Simulation summary

1. monoclinic C₂₆H₁₆Te₂ (P2₁/c): MS0 (remark: doubtful) me* 1.66 mₑ
2. rhombohedral Cr₃V₃Ge₂ (R32): PET-OMat-S (machine-learned potential) softest optical mode frequency at q = 0 (negative if unstable) 147.4 cm^-1
3. rhombohedral Bi₂CaGeO₆ (R3), on the lattice of CaBi2NbO6: r²SCAN calculated direct gap Eg,dir 3.025 eV
4. tetragonal Ni₈B₃C (P422), +1.2% biaxial strain in the (110) plane: HISS mean atomic volume 8 Å³ per atom